First-principles data

Calculations on Mg3CuAu4 (space group P4/mmm) with r²SCAN yield a bulk modulus of 104 GPa.
With r²SCAN+U, we obtain for α-copper iodate a bulk modulus of 37 GPa.
Calculations on gittinsite (CaZrSi₂O₇) with PBEsol yield a bulk modulus of 141 GPa.
Calculations on Li2ZnW2O8 (space group P-1) with r²SCAN+U yield a bulk modulus of 116 GPa.
With r²SCAN, we obtain for Ga2Ti5N3 (space group R-3m) a bulk modulus of 185 GPa.
With r²SCAN, we obtain for Mn₂FeGe₃ (manganese iron germanide) (space group P3) a bulk modulus of 85 GPa.
Calculations on the Tb-Ni-Zn compound TbNiZn (space group P6̄2m) with r²SCAN yield a bulk modulus of 95 GPa.
Calculations on La3Mg3Ru2 (space group C2/m) with r²SCAN yield a bulk modulus of 45 GPa.
Calculations on (H3O)4HfOsF12 (space group P-1) with r²SCAN+rVV10 yield a bulk modulus of 15 GPa.
With r²SCAN, we obtain for Fe₃₁Ge (iron germanide) (space group Fm3̄m) a bulk modulus of 176 GPa.
Calculations on Ti4N3 (space group C2/m) with r²SCAN yield a bulk modulus of 233 GPa.
Calculations on Mn3FeGe2 (space group Amm2) with r²SCAN yield a bulk modulus of 97 GPa.